First-principles data

half-Heusler TaCoSn, B dopant on a Sn site, at the defect's most favorable μ limit
functional: r2SCAN with HSE06 band edges
remark: further charges may be stable
formation energy with the Fermi level at midgap: 3.52 eV

SrWO4 in P4/nbm, Li on Sr's site, in the growth that favours it most
functional: r2SCAN with HSE06 band edges
formation energy with the Fermi level at midgap: 1.00 eV

Dy1 Li3 Sb2 in P-3m1, Mg dopant on a Dy site, at the defect's most favorable μ limit
functional: r2SCAN with HSE06 band edges
formation energy with the Fermi level at midgap: 0.44 eV

Ba3 S5 Ti1 in I4/mcm, Cr dopant on a Ti site, at the defect's most favorable μ limit
functional: r2SCAN+rVV10 with HSE06 band edges
formation energy with the Fermi level at midgap: 0.14 eV

K2Ca6Si4O15 in P2/c, Al on Si's site, site 4g at 0.22 0.21 0.24, in the growth that favours it most
functional: r2SCAN with HSE06 band edges
formation energy with the Fermi level at midgap: -0.38 eV

gittinsite (CaZrSi2O7), La dopant on a Ca site, at the defect's most favorable μ limit
functional: r2SCAN with HSE06 band edges
remark: further charges may be stable
formation energy with the Fermi level at midgap: -0.64 eV

half-Heusler TbPtSb, Se dopant on a Sb site, at the defect's most favorable μ limit
functional: r2SCAN with HSE06 band edges
remark: further charges may be stable
formation energy with the Fermi level at midgap: 1.59 eV

LaNb7O12 in P21/c, N on O's site, site 2c at 0 0 0.5, in the growth that favours it most
functional: r2SCAN with HSE06 band edges
remark: further charges may be stable
formation energy with the Fermi level at midgap: 0.79 eV

MgHgO2 in R-3m, Hg vacancy, in equilibrium with the phases into which the crystal would decompose
functional: r2SCAN with HSE06 band edges
formation energy with the Fermi level at midgap: 2.26 eV

zinc-blende ZnSe, In dopant on a Zn site, at the defect's most favorable μ limit
functional: r2SCAN with HSE06 band edges
formation energy with the Fermi level at midgap: 0.10 eV

CoBO3 in R-3c, C on O's site, in equilibrium with the phases into which the crystal would decompose
functional: r2SCAN with HSE06 band edges
remark: further charges may be stable
formation energy with the Fermi level at midgap: 7.33 eV

alpha-BiAsO4, Pr dopant on a Bi site, at the defect's most favorable μ limit
functional: r2SCAN with HSE06 band edges
formation energy with the Fermi level at midgap: 0.02 eV

Cu1 Ge1 La3 Se7 in P6_3, N dopant on a Se site, 6c site (0.1, 0.58, 0.26), most favorable growth conditions for this defect
functional: r2SCAN+rVV10 with HSE06 band edges
formation energy with the Fermi level at midgap: 2.29 eV

Cl2 H6 Mg1 N2 in C2/m, H vacancy, Wyckoff position 8j (0.19, 0.4, 0.86), chemical potentials set by the decomposition products
functional: r2SCAN+rVV10 with HSE06 band edges
remark: The perfect crystal gains by a distortion that a defect or a carrier set off in another calculation, so it is probably unstable at 0 K, and these numbers are for the undistorted form
formation energy with the Fermi level at midgap: 2.20 eV

C2 Ca1 O6 Sr1 in Pmc2_1, Sr vacancy, at the defect's most favorable μ limit
functional: r2SCAN with HSE06 band edges
remark: further charges may be stable
formation energy with the Fermi level at midgap: -0.16 eV

As2 Ba3 O16 P4 in C2/c, Cl dopant on an O site, Wyckoff position 8f (0.08, 0.07, 0.07), at the chemical potential limit most favorable to the defect
functional: r2SCAN with HSE06 band edges
remark: further charges may be stable
formation energy with the Fermi level at midgap: 1.99 eV